| Crystal | Case | Theory | Remark | Result |
|---|---|---|---|---|
| AlN(0001), with NH2 on three in four of the top Al atoms and NH3 on the rest | reaction Mo(cht)(CO)3 → Mo(cht)(CO)2* + CO (Mo(cht)(CO)3 = tricarbonyl(cycloheptatriene)molybdenum), 1.00 nm² cell | r²SCAN+rVV10 | the polar slab has an unscreened field | length of the new Mo-N bond in the product 2.53 Å |
| β-Si3N4(0001) bearing 6.0 NH2 groups and 6.0 NH groups per nm² | reaction N-MoCl4* + N2H4 → N-MoCl3(NHNH2)* + HCl (co-reactant's ligand exchange; following N-H* + MoCl5 → N-MoCl4* + HCl; the grafted Mo is bonded to one N of the surface; one surface proton has also moved), 1.50 nm² simulation cell | r²SCAN+rVV10 | - | Mo-N bond length of the newly formed bond in the product 2.04 Å |